Al3Co2 (space group P-3m1) by EAM (force field) -> lowest optical phonon frequency at Γ (imaginary shown as negative) 168.8 cm⁻¹
TiPtHg (space group P4/nmm) by MACE-MPA-0 (machine-learned potential) -> lowest optical phonon frequency at Γ (imaginary shown as negative) 39.09 cm⁻¹
TiZr2 (space group P6/mmm) by SevenNet-0 (machine-learned potential) (remark: without LO-TO splitting) -> highest-frequency Γ mode without LO–TO splitting 141 cm⁻¹
Ta3W2 (space group I4/mmm), on the lattice of Ta3Nb2 by PBEsol -> resistivity ρ at 300 K 11.2 micro-ohm cm [lab value: unstrained Ta0.6W0.4 (alloy, Im-3m): resistivity = 31 μΩ cm (polycrystal, powder metallurgy, read from smoothed curve)]
CdHOBr (space group P63mc), +1.5% biaxial strain in the (0001) plane by PBEsol (remark: without LO-TO splitting) -> highest-frequency Γ mode without LO–TO splitting 3544 cm⁻¹
KB2BiO6 (space group R-3), on the lattice of KB2SbO6 by DD-r²SCANH -> calculated band gap Eg 4.81 eV
GeSe2O6 (space group P21/c), +1% biaxial strain in the (100) plane, other dimensions held by PBEsol -> lowest optical phonon frequency at Γ (imaginary shown as negative) 74.66 cm⁻¹, ⟨ε∞⟩ 3.619, long-wavelength index of refraction (isotropic average) 1.902
Ta2Se3 (space group P21/m) by r²SCAN+SOC -> volume 20.4 Å³/atom